Calculated properties

crystal; symmetry; case; theory; remark; result
MoSe2 (3 layers, stacked AbA CaC AcA); -; site letters run upward through the stack, cations lowercase and anions uppercase; HSE06 on r2SCAN+rVV10 geometries; not checked against measurements; calculated band gap 1.61 eV
amorphous MoO3, OH coverage 4.1 nm⁻² (native MoOx model); -; "reaction C6H6N* + H2O → aniline + OH* at a full inhibitor layer of aniline (bound by aniline + OH* → C6H6N* + H2O; 2.7 per nm²), cell footprint 1.46 nm², gas pressure set to 10 Pa"; transition-state theory on HSE06-D3(BJ)//r2SCAN+rVV10; "r2SCAN+rVV10 missed its lab check on layers' densities and losses; from a constrained structure, not a true saddle; one patch of a glass that a learned potential made; with estimated vibrations"; "Arrhenius activation energy of the reaction from the adsorbed state (250 °C) 0.58 eV; log10 of the rate constant of the reaction from the adsorbed state in s⁻¹ (250 °C) 9.5; log10 of the reaction probability per collision (250 °C) -7.5"
Hf0.75Zr0.25O2, polar orthorhombic Pca21 structure, O sublattice 6.25% vacant with no charge compensation; -; cell and ions relaxed to zero stress, single Hf24Zr8O60 SQS cell; r2SCAN+rVV10; not checked against measurements; calculated band gap (counting any defect levels) 1.04 eV
a-In-Zn-O (cation ratio In:Zn = 1:5); -; Zn atom (bonded to 4 O at 1.93 to 2.10 Å), pristine structure from quench run 1; HSE06 on r2SCAN geometries; "such values missed their lab check; a learned potential made the glass; the sign means little, as η is near 1"; quadrupole coupling C_Q of ⁶⁷Zn -21.2 MHz
reaction Mo(CO)5(OH2)(g) + e⁻ → Mo(CO)5⁺(g) + H2O(g) + 2e⁻; -; -; PBE0-D3(BJ)//ωB97X-D3(BJ); not checked against measurements; thermochemical threshold energy at 0 K 9.05 eV
Al(NMe2)3 adsorbed on Si(100)-(2×1), with one Cl on each dimer atom; -; coverage 0.85 per nm², intact; rev-vdW-DF2//r2SCAN+rVV10; "not checked against measurements; the gap nearly closes, so it's sensitive to the cell and method; counts from the monomer, though the vapour can be largely dimers; at best metastable, as a reacted form is lower in r2SCAN+rVV10"; adsorption energy (negative if bound) -0.54 eV
gas-phase reaction Zr(N(CH3)2)3Cp → Zr(CH3NCH2)(N(CH3)2)Cp + HN(CH3)2; -; -; ωB97M-V//PBE0-D3(BJ); "this method missed its lab check on main-group barriers; the saddle lies below the separated products"; activation enthalpy at 298 K (one step) 130.3 kJ/mol
β-Si3N4; P6_3/m, hexagonal; migration of the Au interstitial, path: the lowest for long-range travel along one line, charge +1; DFT-r2SCAN; not checked against measurements; "lowest principal value of the saddle's elastic dipole less the ground state's orientation average (positive if it expands the crystal) -1.0 eV; middle principal value of the saddle's elastic dipole less the ground state's orientation average (positive if it expands the crystal) 0.7 eV; highest principal value of the saddle's elastic dipole less the ground state's orientation average (positive if it expands the crystal) 0.7 eV"
reaction BC* → B* + C* on Al-terminated γ-TiAl(110); -; -; rev-vdW-DF2; -; "B-C distance in the transition state (breaking bond) 2.64 Å; magnitude of the transition state's imaginary frequency (rigid slab) 115 cm-1; net Bader charge on the adsorbate in the transition state -3.78 e; zero-point correction to the forward barrier -0.05 eV"
antipolar orthorhombic (Pbca) ZrO2 with Pb on 6.25% of the cation sites and compensating vacancies on 3.12% of the O sites; -; stress-free, one quasi-random Zr30Pb2O62 cell; HSE06 on r2SCAN+rVV10 geometries; not checked against measurements; calculated band gap (counting any defect levels) 4.02 eV
Hf-substituted wurtzite ZnO (cation-site fraction 4.17%) with compensating cation vacancies (cation-site fraction 4.17%); -; zero pressure, one Zn44Hf2O48 SQS, single-domain state; r2SCAN+rVV10; this method missed its lab check; "piezoelectric constant d33 17.5 pm/V; piezoelectric constant d31 -8.1 pm/V; piezoelectric constant d15 -14.5 pm/V; piezoelectric constant d33,f of a clamped film (along c) 7.49 pm/V"
Si at the Σ9 (221)[1-10] symmetric tilt grain boundary in fcc Cu; -; 1.3 solute atoms per nm²; RPBE; the same calculation in r2SCAN missed its lab check; segregation energy from its most stable site in bulk Cu (negative if bound) (most stable site) -0.20 eV
gas-phase dissociative electron attachment e⁻ + InMe(OiPr) → In(OiPr)⁻ + CH3; -; -; ωB97M-V//ωB97X-D3(BJ); not checked against measurements; thermochemical threshold energy at 0 K 0.49 eV
deposition of solid Ru from gaseous Ru(PF3)5 and N2O by Ru(PF3)5 + 5 N2O → Ru + 5 POF3 + 5 N2, with all other species gaseous; -; -; RPBE//rev-vdW-DF2; this method missed its lab check, putting depositions too far uphill; "electronic reaction energy -13.24 eV; reaction free energy with each gas at 1 bar (200 °C) -16.27 eV; reaction free energy with each gas at 1 bar (300 °C) -16.84 eV; reaction free energy with each gas at 1 bar (400 °C) -17.40 eV"
elementary reaction MoOCl4* → MoOCl3* + Cl* on Si-terminated MoSi2(112) (tetragonal phase) at a preadsorbed Si coverage of 16.9 nm⁻²; -; 1.24 nm² surface supercell; optB88-vdW//rev-vdW-DF2; "the same calculation in rev-vdW-DF2 missed its lab check on clean surfaces' barriers; the surface itself rearranges; the layer rearranges into a lower form than its reference; the layer has a lower arrangement that the search missed; the saddle has no imaginary mode on a rigid slab; counts from the reactant's rearranged layer; the saddle is mainly another motion than the bond's breaking"; activation barrier from the adsorbed reactant 0.22 eV
Hf2Si; I4/mcm; averaged over orientations, single crystal with fully diffuse surfaces; r2SCAN+SOC + a Boltzmann size-effect model; "not checked against measurements; its bulk resistivity comes from a calculation that missed its lab check"; "square-wire resistivity at 295 K (5 nm wide) 82.3 μΩ cm; square-wire resistivity at 295 K (10 nm wide) 55.1 μΩ cm; square-wire resistivity at 295 K (20 nm wide) 41.1 μΩ cm; square-wire resistivity at 295 K (50 nm wide) 32.9 μΩ cm"
gaseous GaMe(OMe)2; -; name: dimethoxo(methyl)gallium; ωB97M-V//ωB97X-D3(BJ); -; "O 2p share of the orbital emptied by vertical ionization 78 %; H 1s share of the orbital emptied by vertical ionization 14 %; C 2p share of the orbital emptied by vertical ionization 6 %; root-mean-square radius of the orbital emptied by vertical ionization 2.0 Å"
amorphous InGaZnO4; -; "Ga atom (neighbours O at 1.83, 1.85, 1.86 and 1.87 Å; nearest metal Zn at 3.08 Å; 2.39 Å from the defect) at interstitial H (charge 0; as H on metal; nearest metals Zn at 1.7 Å, Ga at 2.4 Å, In at 2.7 Å, Zn at 2.8 Å and Ga at 2.9 Å)"; HSE06 on r2SCAN geometries; "a learned potential made the glass; the structure isn't a minimum in HSE06; this form is never the stable one in HSE06"; "net s spin on the atom (in its PAW sphere) -0.002 electrons; net p spin on the atom (in its PAW sphere) -0.004 electrons; net d spin on the atom (in its PAW sphere) 0.000 electrons"
gaseous WCl2Br; -; name: bromodichlorotungsten; B2GP-PLYP-D3(BJ)//ωB97X-D3(BJ); not checked against measurements; "vertical ionization energy 8.21 eV; vertical electron affinity 1.55 eV; adiabatic electron affinity 1.82 eV; anion vertical detachment energy 2.52 eV"
amorphous Al2O3 with a surface OH density of 7.2 nm⁻²; -; "Si atom (in C3H9Si; bonded to 3 C, and to O of the surface) of reacted SiMe3Cl (split into C3H9Si (on O) and Cl (with no bond to the surface)), adsorbed at an areal density of 0.90/nm²"; r2SCAN on r2SCAN+rVV10 geometries; "one small patch, and a learned potential made the glass; the surface is metastable, as it has a lower form; other products may be lower"; "Bader charge of Si (ground state) 2.92 e; Bader charge of Si (with the core hole, counting its charge) 2.23 e; adsorbate's gain of Bader electrons with the core hole (which overstates the charge transfer) 0.21"
CHCHCHCCH on the Si-terminated (10-12) surface of NbSi2; -; -; rev-vdW-DF2; -; "net Bader charge on the adsorbate -2.73 e; work function change on adsorption (one adsorbate per 1.53 nm²) -0.36 eV; highest harmonic wavenumber of the adsorbate 3117 cm-1"
amorphous In-Ga oxide (In:Ga = 3:1); -; "O atom (neighbours In at 2.08 Å (which has 4 O), In at 2.09 Å (5 O), In at 2.63 Å (6 O); 3.28 Å from the defect) at an O vacancy (charge 0; the missing O was bonded to 3 In and 1 Ga; nearest metals In at 1.9 Å, In at 2.2 Å, In at 2.5 Å, Ga at 3.1 Å and Ga at 3.5 Å), 1 eV broadening, energy scale calibrated to ZnO's measured peak"; r2SCAN with a full core hole; "not checked against measurements; a learned potential made the glass; it may ionize in a larger cell; includes a lasting rearrangement of the glass"; "peak cross-section of the O K-edge absorption (1st of 2 peaks) 0.65 Mb; peak cross-section of the O K-edge absorption (2nd of 2 peaks) 0.72 Mb"
wurtzite Al0.67Sc0.33N co-doped with Mg (4.17% of cation sites) and Si (4.17% of cation sites); -; zero pressure, one Al28Sc16Si2Mg2N48 SQS, single-domain state; DFT-r2SCAN; the same calculation in r2SCAN+rVV10 missed its lab check; "piezoelectric constant d33 20.5 pm/V; piezoelectric constant d31 -7.5 pm/V; piezoelectric constant d15 -2.5 pm/V; piezoelectric constant d33,f of a clamped film (along c) 11.28 pm/V"
a-In-Zn-O (cation ratio In:Zn = 2:1); -; "O atom (of a hydroxyl; neighbours Zn at 2.02 Å (which has 4 O), Zn at 2.13 Å (5 O), In at 2.24 Å (6 O); H at 0.982 Å; 0.98 Å from the defect) at interstitial H (charge +1; as a hydroxyl; nearest metals Zn at 2.3 Å, In at 2.6 Å, In at 2.6 Å, Zn at 2.6 Å and In at 2.9 Å)"; DFT-r2SCAN; "such values missed their lab check; a learned potential made the glass"; "quadrupole coupling C_Q of ¹⁷O -4.42 MHz; field-gradient asymmetry η 0.35"
the gas-phase dissociative ionization e⁻ + GeF2(NH2) → GeF(NH2)⁺ + F + 2 e⁻; -; -; PBE0-D3(BJ)//ωB97X-D3(BJ); not checked against measurements; thermochemical threshold energy at 0 K 12.70 eV
gaseous AlBr2Cl; -; 10 Pa diluted in 100 Pa N2; unimolecular rate theory on CCSD(T)//PBE0-D3(BJ); the same calculation in ωB97M-V missed its lab check on main-group rates; "log10 of an upper bound on the total one-step unimolecular decomposition rate in s⁻¹ (100 °C) -43.1; log10 of an upper bound on the total one-step unimolecular decomposition rate in s⁻¹ (200 °C) -31.3; log10 of an upper bound on the total one-step unimolecular decomposition rate in s⁻¹ (300 °C) -23.7; log10 of an upper bound on the total one-step unimolecular decomposition rate in s⁻¹ (400 °C) -18.4"
the gas-phase dissociation AlCl2(hfac)⁻ → AlCl2⁻ + hfac; -; hfac: hexafluoroacetylacetonato; ωB97M-V//ωB97X-D3(BJ); not checked against measurements; dissociation energy at 0 K 6.42 eV
the reaction cyclo[C(CF3)CHC(CF3)OSiO]* → SiOC(CF3)(CHC(CF3)(O))* on Rh(211); -; -; r2SCAN+rVV10//rev-vdW-DF2; "the same calculation in rev-vdW-DF2 missed its lab check; the slab's lower magnetic state isn't used"; activation barrier from the adsorbed reactant 0.58 eV
pristine (100) surface of TiN; -; "reaction Ru(tmm)(CO)3 → Ru(tmm)(CO)2* + CO* (Ru(tmm)(CO)3 = tricarbonyl(trimethylenemethane)ruthenium) at a full inhibitor layer of trichloro(propyl)silane (bound by Si(nPr)Cl3 → SiC3H7Cl2* + Cl*; 1.7 per nm²), cell footprint 1.78 nm², gas pressure set to 10 Pa"; transition-state theory on r2SCAN+rVV10; "not checked against measurements; from a constrained structure, not a true saddle; with estimated vibrations"; "Arrhenius activation energy of the reaction from the adsorbed state (250 °C) 1.62 eV; log10 of the prefactor of the reaction from the adsorbed state in s⁻¹ (250 °C) 13.1; log10 of the rate constant of the reaction from the adsorbed state in s⁻¹ (250 °C) -2.5; log10 of the reverse rate constant in s⁻¹ (250 °C) 1.2; log10 of the forward rate per site in s⁻¹, ignoring the reverse reaction (250 °C) -6.5"
hydroxylated monoclinic HfO2(-111) surface (2.3 terminal OH/nm², 2.3 bridging OH/nm²); -; N atom (bonded to 2 N, and to Hf of the surface) of intact adsorbed benzotriazole, adsorbed at an areal density of 0.76/nm²; HSE06 ΔSCF on r2SCAN+rVV10 geometries; its lab check passed, but had no case like this; core-level N 1s binding energy (from the vacuum level of the adsorbate-free surface, calibrated to one measured line) 406.19 eV
Gd/Ce co-doped ZrO2 (12.5/6.25 cat.%, antipolar o-phase, Pbca) with 3.12% of its O sites vacant for charge balance; -; cell and ions relaxed to zero stress, single Zr26Gd4Ce2O62 SQS cell; r2SCAN+rVV10; the antipolar phase is strongly distorted; volume per cation site 34.93 Å³
the aqueous half-reaction [Ge(OH)4] + 2 H⁺ + 2 e⁻ ⇌ [Ge(OH)2(H2O)] + H2O; -; -; PBE0-D3(BJ)/SMD//B3LYP-D4 with no outer waters; "the same calculation in ωB97M-V/SMD missed its lab check; the method's mean absolute error on like measurements is 0.38 V"; standard reduction potential vs SHE -0.30 V